Simulation summary

| Compound | System | Theory | Remark | log10 of the upper-bound rate coefficient in s⁻¹ (300 °C, 100 Pa N2 buffer gas) |
|---|---|---|---|---|
| gas-phase reaction SiClI3 → SiClI2 + I | - | a collision-limit estimate on r2SCAN-D4//PBE0-D3(BJ) with Lindemann falloff | not checked against measurements | -8.4 |
| gas-phase reaction SiI3N(C(CH3)(NCH3))(CH3) → SiI2N(C(CH3)(NCH3))(CH3) + I | - | a collision-limit estimate on ωB97M(2)//PBE0-D3(BJ) with Lindemann falloff | not checked against measurements | -7.4 |
| gas-phase reaction WOBr4 → WOBr3 + Br | - | a collision-limit estimate on r2SCAN-D4//PBE0-D3(BJ) with Lindemann falloff | not checked against measurements | -3.9 |
| gas-phase reaction Ru(Me-amd)2(CO)2 → RuH(Me-amd)(CO)2 + CH3NC(CH3)NCH2 | Me-amd: N,N'-dimethylacetamidinate | transition-state theory on CCSD(T)//PBE0-D3(BJ) with Lindemann falloff | the same calculation in ωB97M-V missed its lab check on main-group rates; the saddle lies below the separated products; a bond opens before this saddle, over an unknown barrier | 1.3 |
| gas-phase reaction Al(N(CH3)2)2(Me-amd) → Al(N(CH3)2)2 + Me-amd | Me-amd: N,N'-dimethylacetamidinate | a collision-limit estimate on r2SCAN-D4//PBE0-D3(BJ) with Lindemann falloff | not checked against measurements | -21.6 |
| gas-phase reaction BH2N(C(CH3)(NCH(CH3)2))(CH(CH3)2) → CH3CH(CH3)NC(CH3)NC(CH3)CH3 + BH3 | - | transition-state theory on ωB97M-V//PBE0-D3(BJ) with Lindemann falloff | this method missed its lab check on main-group rates; the saddle lies below the separated products | -3.0 |
| gas-phase reaction CHCCHCO → CHCCH + CO | - | a collision-limit estimate on ωB97M(2)//PBE0-D3(BJ) with Lindemann falloff | not checked against measurements; the products need a change of spin | -5.2 |
| gas-phase reaction Al(N(CH3)2)2(CH3O) → Al(N(CH3)2)2 + CH3O | - | a collision-limit estimate on ωB97M-V//PBE0-D3(BJ) with Lindemann falloff | not checked against measurements | -25.4 |
| gas-phase reaction Rh(MeCp)(chd) → Rh(chd) + MeCp | chd: 1,3-cyclohexadiene | a collision-limit estimate on ωB97M(2)//PBE0-D3(BJ) with Lindemann falloff | not checked against measurements; far from the other functionals; a structure keeps a stray imaginary mode | -23.0 |
| the gas-phase reaction AlH2(Me-amd) → AlH2 + Me-amd | Me-amd: N,N'-dimethylacetamidinate | a collision-limit estimate on ωB97M-V//PBE0-D3(BJ) with Lindemann falloff | not checked against measurements | -27.2 |
| gas-phase reaction SiBrCl3 → SiBrCl2 + Cl | - | a collision-limit estimate on r2SCAN-D4//PBE0-D3(BJ) with Lindemann falloff | not checked against measurements | -22.9 |
| the gas-phase reaction SiO → O + Si | - | a collision-limit estimate on ωB97M(2)//PBE0-D3(BJ) with Lindemann falloff | not checked against measurements | -65.3 |
| gas-phase reaction AlH2(Me-amd) → AlH2(CH3NC(CH3)NCH2) + H | Me-amd: N,N'-dimethylacetamidinate | a collision-limit estimate on ωB97M(2)//PBE0-D3(BJ) with Lindemann falloff | not checked against measurements | -17.3 |
| gas-phase reaction CH3C(O)NCH2 → CH3CO + CH2N | - | a collision-limit estimate on r2SCAN-D4//PBE0-D3(BJ) with Lindemann falloff | not checked against measurements | -7.7 |
| gas-phase reaction SiH3OC(CF3)(CHC(CF3)(O)) → SiH3OC(CF3)(CHCO) + CF3 | - | a collision-limit estimate on r2SCAN-D4//PBE0-D3(BJ) with Lindemann falloff | not checked against measurements | -7.4 |
| gas-phase reaction Al(CH3CH(CH3)O)(CH3)2 → Al(CH3)2 + CH3CH(CH3)O | - | a collision-limit estimate on CCSD(T)//PBE0-D3(BJ) with Lindemann falloff | not checked against measurements | -26.6 |
| gas-phase reaction RhF6 → RhF5 + F | - | a collision-limit estimate on ωB97M-V//PBE0-D3(BJ) with Lindemann falloff | not checked against measurements | 1.2 |
| gas-phase reaction CF2O → CFO + F | - | a collision-limit estimate on CCSD(T)//PBE0-D3(BJ) with Lindemann falloff | not checked against measurements | -32.8 |
| gas-phase reaction Co(acac)2 → Co(acac)(CH3) + CH3C(O)CHCO | acac: acetylacetonate | transition-state theory on PBE0-D3(BJ) with Lindemann falloff | the same calculation in ωB97M-V missed its lab check on main-group rates; the saddle lies below the separated products; a bond opens before this saddle, over an unknown barrier | -8.6 |
| the gas-phase reaction AlBr2I → AlBr2 + I | - | a collision-limit estimate on PBE0-D3(BJ) with Lindemann falloff | not checked against measurements | -15.7 |
| gas-phase reaction Al(CH3CH(CH2)CH3)2Cp → Al(CH3CH(CH2)CH3)(CH3CHCH2)Cp + CH3 | - | a collision-limit estimate on r2SCAN-D4//PBE0-D3(BJ) with Lindemann falloff | not checked against measurements | -7.6 |
| gas-phase reaction CHCCHCCF2 → CHCCCCF2 + H | - | a collision-limit estimate on PBE0-D3(BJ) with Lindemann falloff | not checked against measurements | -12.3 |
| gas-phase reaction cyclo[C(CH2CH3)(SiH3)CHCHCHCH] → EtCp + SiH3 | - | a collision-limit estimate on PBE0-D3(BJ) with Lindemann falloff | not checked against measurements | -5.0 |
| gas-phase reaction Pt(acac)2 → Pt(acac)(CH3) + CH3C(O)CHCO | acac: acetylacetonate | transition-state theory on ωB97M(2)//PBE0-D3(BJ) with Lindemann falloff | the same calculation in ωB97M-V missed its lab check on main-group rates; the saddle lies below the separated products; a bond opens before this saddle, over an unknown barrier | -6.3 |
| the gas-phase reaction SiCl2F2 → SiClF2 + Cl | - | a collision-limit estimate on ωB97M(2)//PBE0-D3(BJ) with Lindemann falloff | not checked against measurements | -27.1 |
| gas-phase reaction CH3C(O)CHO → OCHCO + CH3 | - | a collision-limit estimate on r2SCAN-D4//PBE0-D3(BJ) with Lindemann falloff | not checked against measurements | -9.2 |
| gas-phase reaction Zr(N(CH3)2)3Cp → Zr(N(CH3)2)3 + Cp | - | a collision-limit estimate on ωB97M-V//PBE0-D3(BJ) with Lindemann falloff | not checked against measurements | -17.2 |
| gas-phase reaction CH3C(CH3)O → CH3CO + CH3 | - | a collision-limit estimate on r2SCAN-D4//PBE0-D3(BJ) with Lindemann falloff | not checked against measurements | -11.0 |
| gas-phase reaction SiF2(CH3)2 → SiF2CH3 + CH3 | - | a collision-limit estimate on r2SCAN-D4//PBE0-D3(BJ) with Lindemann falloff | not checked against measurements | -15.8 |
| gas-phase reaction RhH(CO)4 → RhH(CO)3 + CO | - | a collision-limit estimate on ωB97M-V//PBE0-D3(BJ) with Lindemann falloff | not checked against measurements | 6.5 |
| the gas-phase reaction NbOCl3 → NbOCl2 + Cl | - | a collision-limit estimate on PBE0-D3(BJ) with Lindemann falloff | not checked against measurements | -23.0 |
| gas-phase reaction SiH3I → SiH2I + H | - | a collision-limit estimate on CCSD(T)//PBE0-D3(BJ) with Lindemann falloff | not checked against measurements | -20.0 |